Calculated properties

| Formula | Symmetry | Method | Result |
|---|---|---|---|
| NaCl-type LaS | - | MACE-MPA-0 (machine-learned potential) | shear modulus (Hill average) 39.33 GPa; Young's modulus (Hill average) 101.6 GPa; elastic constant C11 187.7 GPa; elastic constant C12 28.07 GPa; elastic constant C44 23.44 GPa; Poisson's ratio (Hill average) 0.292 |
| cubic CaAg₃ | #221 | PET-OMAD-S (machine-learned potential) | shear modulus (Hill average) 7.94 GPa; Young's modulus (Hill average) 22.90 GPa; highest zone-centre vibration of the computed cell 205.1 cm⁻¹; energy of mixing from Ca and Ag in the Fm-3m structure -117.5 meV/atom; Poisson's ratio (Hill average) 0.442; longitudinal speed of sound in a polycrystal 3.141 km/s |